crystal, case, method, remark, result
pristine (001) facet of monoclinic-phase HfO₂, "ordered monolayer of the phosphonic acid C11H25O4P (R-PO(OH)2 → RPO3H* + H*, R = 11-hydroxyundecyl, H* on a surface anion)", r²SCAN+rVV10 on rev-vdW-DF2 geometries, "not checked against measurements; a small difference, which magnifies errors; at one density or more, includes a rearrangement of the surface; at one density or more, protons moved, so the layer isn't quite the equation's product", reaction energy per additional molecule as coverage goes from 2.53 to 3.79 nm⁻² (negative if favourable) -4.1 eV
bare Mo(110), "inhibitor layer of butanethiol (bound by BuSH → C4H9S* + ½ H2), 1.54 nm² cell", rev-vdW-DF2//r²SCAN+rVV10, r2SCAN+rVV10 missed its lab check on layers' densities and losses, "ΔE_rxn per added molecule, 3.9 → 4.6 nm⁻² -2.42 eV; ΔE_rxn per added molecule, 4.6 → 5.2 nm⁻² -1.84 eV; ΔE_rxn per added molecule, 5.2 → 5.9 nm⁻² -2.20 eV; ΔE_rxn per added molecule, 5.9 → 6.5 nm⁻² 0.18 eV"
clean (0001) facet of Ru, "inhibitor layer of pivalic acid (bound by tBuCOOH → C5H9O2* + ½ H2), cell footprint 1.57 nm²", r²SCAN+rVV10, this method missed its lab check on layers' densities and losses, "ΔE_rxn per added molecule, 3.8 → 4.4 nm⁻² -0.23 eV"
clean Cu(111) single-crystal surface, "ordered monolayer of the carboxylic acid C19H38O2 (R-COOH → RCOO* + ½ H2, R = octadecyl)", BEEF-vdW on rev-vdW-DF2 geometries, "not checked against measurements; a small difference, which magnifies errors", reaction energy per additional molecule as coverage goes from 3.64 to 4.55 nm⁻² (negative if favourable) -1.6 eV; reaction energy per additional molecule as coverage goes from 4.55 to 5.21 nm⁻² (negative if favourable) -1.6 eV
clean TiN(100), "inhibitor layer of butyl(dimethylamino)dimethylsilane (bound by SiMe2(nBu)(NMe2) → SiC8H20N* + ½ H2), cell footprint 1.78 nm²", rev-vdW-DF2//r²SCAN+rVV10, r2SCAN+rVV10 missed its lab check on layers' densities and losses; this layer may not form, "ΔE_rxn per added molecule, 0 → 0.6 nm⁻² -0.94 eV; ΔE_rxn per added molecule, 0.6 → 1.1 nm⁻² -1.08 eV; ΔE_rxn per added molecule, 1.1 → 1.7 nm⁻² -0.62 eV; ΔE_rxn per added molecule, 1.7 → 2.2 nm⁻² -0.35 eV"
amorphous Al₂O₃ surface with 7.2 F atoms per nm², "inhibitor layer of aniline (bound by aniline → aniline*), cell footprint 1.11 nm²", HSE06-D3(BJ)//r²SCAN+rVV10, r2SCAN+rVV10 missed its lab check on layers' densities and losses; one more molecule would fit; one patch of a glass that a learned potential made; the slab has a lower form, "ΔE_rxn per added molecule, 0 → 0.9 nm⁻² -2.12 eV; ΔE_rxn per added molecule, 0.9 → 1.8 nm⁻² -1.27 eV"
(0001) face of α-quartz (SiO₂) carrying 9.7 geminal silanol groups per square nanometre, "ordered monolayer of the silanetriol C12H25F3O3Si (O-H* + R-Si(OH)3 → O-Si(OH)2R* + H2O, R = 12,12,12-trifluorododecyl)", r²SCAN+rVV10 on rev-vdW-DF2 geometries, "not checked against measurements; the silanes aren't cross-linked; a small difference, which magnifies errors; at one density or more, includes a rearrangement of the surface", reaction energy per additional molecule as coverage goes from 3.25 to 4.87 nm⁻² (negative if favourable) -1.5 eV
bare W(110), "inhibitor layer of butylamine (bound by BuNH2 → C4H10N* + ½ H2), 1.48 nm² cell", rev-vdW-DF2//r²SCAN+rVV10, r2SCAN+rVV10 missed its lab check on layers' densities and losses; this form may be reached only by further steps, "ΔE_rxn per added molecule, 0 → 0.7 nm⁻² -1.68 eV; ΔE_rxn per added molecule, 0.7 → 1.3 nm⁻² -1.66 eV; ΔE_rxn per added molecule, 1.3 → 2 nm⁻² -1.64 eV; ΔE_rxn per added molecule, 2 → 2.7 nm⁻² -1.70 eV; ΔE_rxn per added molecule, 2.7 → 3.4 nm⁻² -1.52 eV; ΔE_rxn per added molecule, 3.4 → 4 nm⁻² -1.69 eV"